formula, space group, system, functional, remark, result
first transition state in the aqueous cleavage of the Si-O bond of Si(CH2OH)(OH)2-OSiH3 (a cluster model of a low-k film or a silane's monolayer) by acid hydrolysis with H3O⁺, -, "3 further explicit waters, etchant at 1 mol/L, associative path; at this point: Si-O forms and 2 H transfers", ωB97M-V/SMD//B3LYP-D4, -, "Wiberg bond index of the Si–O bond to the leaving group 0.45; IAO-derived charge of the silicon center 1.78 e; IAO charge q(O) of the leaving atom -0.89 e; WBI(Si–O, forming) 0.39"
beta-Ga2O3, C2/m, "Li on Ga's site next to N on O's site, charge 0, spin 1/2, on the O site with 3 Ga at a mean 1.91 Å and the Ga site with 6 O at a mean 2.00 Å, about C1 symmetry, nucleus: O with 1 N at 1.36 Å and 1 Ga at 1.96 Å, 1.36 Å from the atom with the most spin", r²SCAN on HSE06 geometries, in a test radical the isotropic part was over 25% off the all-electron value, ¹⁷O isotropic hyperfine coupling constant -40.0 MHz; ¹⁷O dipolar hyperfine coupling T (A∥ = a_iso + 2T) -40.2 MHz